DFT results

Task: estimate the r²SCAN result for KIrIO6 in P312, #149.
Answer: electron density-of-states effective mass 8.6 m_0, effective density of states for electrons at T = 300 K 6.4e+20 per cm³, gap to the next-higher conduction band in the same spin channel 1.51 eV, ΔE from CBM to opposite-spin CBM 1.37 eV, effective hole mass 3.3 m_0 and effective hole mass for density of states calculations 2.3 m_0

Task: estimate the r²SCAN result for VPd12Te3 in P4/mmm, #123.
Answer: V-projected spin moment magnitude from a calculation with spin-orbit coupling 1.69 μB

Q: What does r²SCAN+rVV10 give for Pb5SnSe6 in C2/m, #12?
A: The ΔHf is -0.63 eV per atom.

Q: What does r²SCAN give for IrAsP in P2_1, #4?
A: The E(VB) − E(VB−1) is 0.00 eV.

Q: What does r²SCAN give for Gd3InN in Pm-3m?
A: The real part ε1 of the complex permittivity for 633 nm light is 11 and the ε2 at 633 nm is 21.

Task: estimate the r²SCAN result for KBaAmO4 in I4mm, #107.
Answer: electron density-of-states effective mass 20 m_0, effective density of states for electrons at T = 300 K 2.2e+21 per cm³, gap to the next-higher conduction band in the same spin channel 0.00 eV, effective hole mass 7.5 m_0, effective hole mass for density of states calculations 6.4 m_0 and effective density of states for holes at T = 300 K 4e+20 per cm³

Q: What does r²SCAN give for ZrPdCuIn in F-43m, #216?
A: The average interband ε₂ between 800 and 2500 nm is 27.

Task: estimate the r²SCAN result for La2Pd5Ge2 in P4/mmm, #123.
Answer: mean Bader atomic volume of lanthanum 20.0 Å3, mean Bader atomic volume of palladium 19.4 Å3 and mean Bader atomic volume of germanium 17.6 Å3

Task: estimate the r²SCAN result for NaNbB4 in P6/mmm, #191.
Answer: atomic volume 10.3 Å³/atom

Q: What does r²SCAN+rVV10 give for Rb5OBrCl2 in Immm, #71?
A: The electron density-of-states effective mass is 0.43 m_0, the effective density of states for electrons at T = 300 K is 7.1e+18 per cm³, the energy separation to the next conduction band is 1.63 eV, the effective hole mass is 1.3 m_0, the effective hole mass for density of states calculations is 6.7 m_0 and the effective density of states for holes at T = 300 K is 4.4e+20 per cm³.

Task: estimate the r²SCAN+rVV10 result for AgCuIn2Te4 in I-4.
Answer: pressure derivative of the band gap 62.7 meV/GPa, calculated hydrostatic deformation potential of the gap (dE_g/dlnV) -3.03 eV, calculated volume deformation potential of the minimum direct band gap -3.03 eV and B 48.3 GPa

Q: What does r²SCAN+U+rVV10 give for CoSb2O3I2 in P-1, #2?
A: The atomic volume is 23.4 Å³/atom.